r2SCAN+rVV10 predicts that TaCl5 on the unpassivated (111) face of bixbyite-phase In2O3 (0.56 intact molecules per nm²) (remark: partly dissociated, with a bond stretched by over 18%; at best metastable, as a reacted form is lower in r2SCAN+rVV10) has a slab deformation energy of 1.06 eV, a distortion energy of the adsorbate, E_dist,ads of 2.15 eV, an adsorbate-slab interaction energy, excluding deformation energies of -6.28 eV, an Ec^nl contribution to E_ads of -0.59 eV, a change in zero-point energy upon adsorption of 0.02 eV and a largest harmonic wavenumber of the adsorbed species of 400 cm-1. r2SCAN-D4/SMD//B3LYP-D4 gives the aqueous reaction Si(CH3)2(OSiH3)(CH=CH2) + H3PO4 → Si(CH3)2(CH=CH2)(OP(O)(OH)2) + SiH3(OH) (purely implicit solvation in pure water, undissociated molecules at 1 M) (remark: checked against only a few measurements) a reaction Gibbs energy ΔrG at 25 °C of 2.4 kJ/mol. r2SCAN+rVV10 predicts that an extra oxygen atom in an interstitial position near the boundary between HfO2 (amorphous) and WSe2 (monolayer) (0.2 Å into the monolayer WSe2 from interface 1, bonded to 1 Hf + 1 Se at charge 0, bonded to 3 Hf at charge -2) (remark: one site in one model; one charge is only metastable; the defect moves or rebonds away from this site; its depth differs with its charge; the same calculation in HSE06 missed its lab check) has a thermodynamic charge transition level ε(0/-2) relative to the valence band maximum of monolayer WSe2 of -0.41 eV and a thermodynamic charge transition level ε(-1/-2) relative to the valence band maximum of monolayer WSe2 of -1.64 eV. r2SCAN-D4/SMD//B3LYP-D4 with no outer waters predicts that the substitution step from [ReO3(OH)(H2O)] + C6H6O2 to [ReO3(C6H5O2)(H2O)] + H2O in water (ligand, in any protonation state: catecholate) (remark: not checked against measurements, and ωB97M-V/SMD's mean absolute error on binding constants is 9.3 log units) has a log K at 25 °C of -1.1. rev-vdW-DF2//r2SCAN+rVV10 gives the ligand transfer F* + SiCl4 → Cl* + SiFCl3, which hands Cl to a top Al atom (originally bonded to 5 F; already with 1 Cl in place of as many F) on α-AlF3(01-12) (CN = 5 site) (1.92 nm² surface cell) (remark: r2SCAN+rVV10 missed its lab check on barriers; a more strongly bound state lies off this path; other bonds change too; the barrier may be largely the molecule's release from another site; the ligand ends on another atom) an effective barrier including desorption, defined as the largest rise from any state to a later state of 0.62 eV. RPBE + transition-state theory with a kT/h prefactor gives a regular near-interface Si–Si bond in SiO2/Si0.75Ge0.25(001) (Si0.75Ge0.25 pseudomorphic to Si) (1.5 Å into the Si0.75Ge0.25 from interface 1, total charge 0, reaction: Si-Si + H2O → Si-OH + H-Si) (remark: one path at one site in one model; a route with other bond changes is lower; HSE06 and r2SCAN have different tops; not checked against measurements) a lg(kf/s⁻¹), ZPE-corrected, at 125 °C of -24.6, a lg(kf/s⁻¹), ZPE-corrected, at 400 °C of -9.1, a log10 of the backward rate constant in s⁻¹, including ZPE correction, at 125 °C of -23.8 and a log10 of the backward rate constant in s⁻¹, including ZPE correction, at 400 °C of -8.6. ωB97M-V//ωB97X-D3(BJ) predicts that the gas-phase dissociative electron attachment e⁻ + Mn(OH)(acac) → Mn(OH)⁻ + acac (acac: acetylacetonato) (remark: not checked against measurements) has a minimum energy thermochemically required for the reaction at 0 K of 3.39 eV. r2SCAN+rVV10 gives the reaction O-TiCl3* + H2O → O-TiCl2(OH)* + HCl (co-reactant's ligand exchange; following O-H* + TiCl4 → O-TiCl3* + HCl; the grafted Ti is bonded to two O of the surface) on hydroxylated m-HfO2(-111) surface with 2.3 nm⁻² terminal and 2.3 nm⁻² bridging OH (1.31 nm² supercell) an ε_HOMO of the starting slab relative to the vacuum level of -7.77 eV, a slab ε_LUMO referenced to the vacuum level (before reaction) of -4.37 eV, an energy of the slab's highest occupied state with respect to vacuum after reaction and desorption of any gaseous byproduct of -7.09 eV and an energy of the slab's lowest unoccupied state relative to the vacuum level after reaction and removal of any gas-phase product of -3.14 eV. optB88-vdW//rev-vdW-DF2 gives O2* → 2 O* on Cp-precovered Ir(111) (1.9 Cp/nm²) (surface cell area 1.61 nm²) (remark: the same calculation in rev-vdW-DF2 missed its lab check on clean surfaces' barriers; the layer has a lower arrangement that the search missed) an Ea,rev (from separately adsorbed products) of 2.27 eV. DFT-r2SCAN gives the 17 O atoms (those within 4 Å of the defect) at an O vacancy with one H 2.4 Å away (charge -1; as H on metal; the missing O was bonded to 2 In and 2 Zn; the metals nearest to the vacant site are In at 1.8 Å, Zn at 2.2 Å, In at 2.4 Å, Zn at 2.4 Å and Zn at 3.5 Å) in amorphous In-Zn oxide (In:Zn = 1:2) (remark: not checked against measurements; a learned potential made the glass; it may ionize in a larger cell; metals trap two of the electrons, and in HSE06 such forms are almost never as stable as charge +1; without the cell's charged background, about 0.2 eV higher per unit of positive charge) a mean initial-state chemical shift in O 1s binding energy with respect to the same sites in the defect-free host of -0.04 eV. r2SCAN+rVV10 gives the reaction Si-C + H2 → Si-H + H-C of one molecule with one Si-C bond in amorphous hydrogenated silicon carbonitride (a-SiCN:H) containing 21 at.% hydrogen (Si46N32C26H28 model) (after the molecule has cleaved one typical 1.9 Å bond between the attacked Si center with 3 N and 1 C ligands and a leaving C connected to 1 H and 3 Si at 87, 123 and 136 degrees to that bond) (remark: the glass is a bond-switching model) a net Bader charge of the silicon atom under attack of 2.95 e, a Bader charge on the leaving C atom of -1.37 e, a Bader effective charge of the attacking H atom from the molecule of -0.69 e and a Bader charge on the transferred H atom of 0.04 e. DFT-r2SCAN predicts that an O atom (bonded to 4 Zn; 3.73 Å from the defect) at an O vacancy (charge 0; the missing O was bonded to 1 Ga and 2 Zn; nearest metals Ga at 1.5 Å, Zn at 1.7 Å, Zn at 2.2 Å, Zn at 3.1 Å and Zn at 3.2 Å) in amorphous In-Ga-Zn oxide (In:Ga:Zn = 1:1:4) (remark: not checked against measurements; a learned potential made the glass; with the core hole its sign may differ) has a ΔEB(O 1s, initial state) with respect to the pristine-film O average of 0.17 eV and a defect-induced initial-state shift in the O 1s binding energy of the same atom of -0.04 eV. DFT-HSE06 predicts that an As vacancy with added F near the Al2O3/As-terminated In0.5Ga0.5As(001) interface (top interface Al2O3/In0.5Ga0.5As(001) with As termination, no. 1, 1.1 Å on the In0.5Ga0.5As side) (remark: one site in one model) has a net spin moment, q = 0 of 0.00 μ_B, a nearest-neighbor distance of the F atom, to Al, charge state 0 of 1.676 Å and an IAO atomic charge of F for the defect in charge state 0 of -0.57 e. r2SCAN on r2SCAN+rVV10 geometries predicts that a surface Ge atom (bonded to 3 Ge, and to C of the adsorbate; 0.4 Å below the adsorbate-free surface's top heavy atom) beside reacted Pt(MeCp)Me3 (split into C8H13Pt (on Ge) and CH3 (on Ge)) on bare Ge(100), with buckled dimers (p(2×2)) (coverage 0.78 per nm²) (remark: other products may be lower) has a net Bader charge of the germanium atom in the ground state of 0.35 e and a Bader charge on Ge in the core-hole state, including the charge of the hole of 0.05 e. DFT (LDA) predicts that wurtzite-type AlN with zinc substituted on 16.7% and silicon on 16.7% of the cation sites ((0001) film biaxially strained by +3%, one Al32Zn8Si8N48 SQS, P reversal in 48 f.u., lowest path found, path unconstrained) (remark: not checked against measurements) has an energy barrier for polarization reversal of 78.0 meV per formula unit. PBE0-D3(BJ)/SMD//B3LYP-D4 predicts that the aqueous cleavage of the Si-O bond of Si(CH3)(OH)2-OSiH3 (a cluster model of a low-k organosilicate) by H2O2 (keeping its O-O bond) (3 added explicit waters, c(etchant) = 1 mol/L, along the associative path) (remark: this method missed its lab check; the change with temperature is unreliable) has a log10 of the pseudo-first-order Eyring rate constant per bond in s⁻¹ at 80 °C and 1 mol/L etchant of -3.2.